DFT results

At the HSE06 level, Ti4PAsBiSb (P2/m) (+3% biaxial strain in the (001) plane, other dimensions held) shows a calculated energy gap of 0.00 eV.